DFT results

Q: What does rev-vdW-DF2//r²SCAN+rVV10 give for GaMe3 adsorbed on bare rutile TiO2(110) (coverage 0.87 per nm², reacted: split into GaC2H6 (on O) and CH3 (on O), 1 Ga-C bond opened) (remark: not checked against measurements; electrons probably enter the slab's conduction band, so it's sensitive to the cell and method; depends on the slab's thickness; other products may be lower)?
A: The ΔE_ads, reactive, from the gas phase (exothermic < 0) is -1.39 eV.

Task: estimate the ωB97M-V//ωB97X-D3(BJ) result for Fe(C4H6)(CO)2⁻ formation from gaseous Fe(C4H6)(CO)3 by electron-induced dipolar dissociation with loss of CO⁺ (ligand: butadiene) (remark: not checked against measurements; the double hybrid and the other functionals disagree).
Answer: E_th (thermochemical, 0 K) 14.27 eV

Q: What does r²SCAN-D4/SMD//B3LYP-D4 give for the reaction HF + Y(OH)2(OYCl2(H2O))(H2O) → YFCl2(H2O) + Y(OH)3(H2O) in water (undissociated molecules at 1 mol/L in pure water, no explicit solvent) (remark: checked against only a few measurements; the continuum hydrates HF too weakly)?
A: The free-energy change ΔG from reactants to products at 25 °C is -23.4 kJ mol⁻¹.

Q: What does rev-vdW-DF2//r²SCAN+rVV10 give for MoO2Cl2 adsorbed on a full inhibitor layer of pivalic acid (bound by tBuCOOH + NH2* → C5H9O2* + NH3; 3.4 per nm²), less one molecule per cell, on amorphous Si3N4 with 4.3 NH2 and 4.3 NH per nm² (1.16 nm² cell) (remark: not checked against measurements; one patch of a glass that a learned potential made; the slab has a lower form)?
A: The adsorption energy of the intact molecule, negative when bound is -0.83 eV.

Task: estimate the DFT (PBEsol) result for rutile TiO2 with 2 Ti replaced by Ga and 2 by Ta in a supercell of 8 formula units (lowest arrangement found, stress-free, space group Cm, the ideal rutile cell's axes a ≤ b) (remark: not checked against measurements; functionals disagree on whether it's polar; the cell is polar, so this may be a frozen ferroelectric's response; undoped rutile TiO2 comes out much too soft; includes local shifts around the defects).
Answer: polarization P from ionic displacements and formal charges 5.4 μC/cm2

Task: estimate the B2GP-PLYP-D3(BJ)//ωB97X-D3(BJ) result for the gas-phase dissociative ionization e⁻ + 1-C4H8 → allyl⁺ + CH3 + 2 e⁻ (parent molecule: 1-butene, allyl: allyl radical) (remark: this method's mean absolute error is over its lab check's limit).
Answer: E_th (thermochemical, 0 K) 11.06 eV

Q: What does HSE06-D3(BJ)//r²SCAN+rVV10 give for the reaction [C2H5O]* + Ru(EtCp)2 → EtCp* + [C2H5O]Ru(EtCp) (Ru(EtCp)2 = bis(ethylcyclopentadienyl)ruthenium) at a full inhibitor layer of ethanol (bound by EtOH + OH* → C2H5O* + H2O; 5.9 per nm²) on amorphous HfO2 with 6.7 OH per nm² (1.19 nm² cell) (remark: not checked against measurements; an inhibitor lifts off the surface, over an unknown barrier; from a constrained structure, not a true saddle; one patch of a glass that a learned potential made)?
A: The TS energy relative to separated reactants is 4.35 eV and the E_a from the adsorbed state is 5.22 eV.

Q: What does r2SCAN meta-GGA give for Mn replacing Al at the (101)[010] STGB in θ-CuAl2 (substituting for Al 2.4 Å from the boundary plane, one solute atom per 0.92 nm²) (remark: not checked against measurements; a lower structure of the clean boundary exists)?
A: The energy of the segregated solute minus that of the solute on a substitutional site in bulk CuAl2 is -0.11 eV.

Q: What does harmonic transition-state theory on RPBE//rev-vdW-DF2 give for the dissociation step *Mo(CO)5 → *Mo(CO)4 + *CO on the (321) facet of Mo (remark: the barrier may be too low, as DFT didn't follow the whole path)?
A: The log10 of the rate constant of the forward reaction in s⁻¹ at 200 °C is 13.0, the log10 of the rate constant of the forward reaction in s⁻¹ at 300 °C is 13.1, the log10 of the rate constant of the forward reaction in s⁻¹ at 400 °C is 13.1 and the log10 of the reverse rate constant in s⁻¹ at 300 °C, per site at unit coverages is 3.6.

Task: estimate the rev-vdW-DF2 result for the N adatom on Rh(100) (1.7 N atoms/nm², most stable site) (remark: this method missed its lab check on pure metals).
Answer: reaction energy ΔE of NH3(g) → N(ads) + 3/2 H2(g) (ΔE < 0 exothermic) 0.25 eV

Q: What does LAK on r²SCAN geometries give for an O atom (neighbours Zn at 2.06 Å (which has 4 O), In at 2.11 Å (5 O), In at 2.15 Å (5 O), In at 2.24 Å (6 O); 2.32 Å from the defect) at an O vacancy (charge +2; the missing O was bonded to 2 In, 1 Ga and 1 Zn; nearest metals In at 2.3 Å, In at 2.3 Å, Zn at 2.5 Å, Ga at 2.9 Å and Ga at 3.2 Å) in amorphous InGaZnO4 (remark: such values missed their lab check; a learned potential made the glass; the sign means little, as η is near 1)?
A: The C_Q(¹⁷O) is -1.87 MHz and the electric field gradient asymmetry parameter is 0.76.

Task: estimate the rev-vdW-DF2//PBE0-D3(BJ) result for the gas-phase reaction Al(Me-amd)(CH3)2 → Al(Me-amd)(CH3) + CH3 (Me-amd: N,N'-dimethylacetamidinate) (remark: not checked against measurements).
Answer: molar enthalpy of reaction at 298 K 337.3 kJ mol⁻¹

Task: estimate the r²SCAN+rVV10//rev-vdW-DF2 result for WBr2* on W(110) (remark: the same calculation in rev-vdW-DF2 missed its lab check).
Answer: E_form (ref. W(s), HBr(g), H2(g)) -3.18 eV

Task: estimate the HSE06 hybrid DFT result for an interstitial N atom (N_i) in ordered Hf0.5Zr0.5O2 (#7) (polar orthorhombic phase, Hf and Zr in alternate (001) planes, charge 0, spin 1/2, about C1 symmetry, nucleus: O with 1 N at 1.34 Å, 2 Zr at 2.10 to 2.16 Å and 1 Hf at 2.74 Å, 1.34 Å from the atom with the most spin).
Answer: principal component of A(¹⁷O) with the smallest absolute value 13.1 MHz, ¹⁷O principal hyperfine coupling constant (middle by magnitude) 16.4 MHz, principal component of A(¹⁷O) with the largest absolute value -87.0 MHz and core contribution to the ¹⁷O Fermi contact term 27.1 MHz

Q: What does HSE06-D3(BJ)//r²SCAN+rVV10 give for the reaction SiH3CH3(g) → SiH2CH3* + H* (dissociative adsorption; SiH2CH3 goes to the Ge atom and H to the Si atom) at the two atoms of one dimer (bare Si and bare Ge) on 2×1-reconstructed Si(001), otherwise H-terminated (2.36 nm² cell) (remark: not checked against measurements)?
A: The ΔE_ads before reaction (negative if bound) is -0.63 eV and the overall reaction energy, from the separated reactants to the product is -2.28 eV.

Task: estimate the RPBE + a wind-force scattering model result for the migration of a substitutional In impurity atom into a neighboring V_Al in Al (#225) (2.83 Å jump with fractional vector 0, 0.5, 0.5) (remark: the same calculation in r2SCAN missed its lab check).
Answer: electromigration wind-force coefficient K, Z*_wind × ρ, with j parallel to the jump vector (negative = force in the direction of electron flow) -91 μΩ cm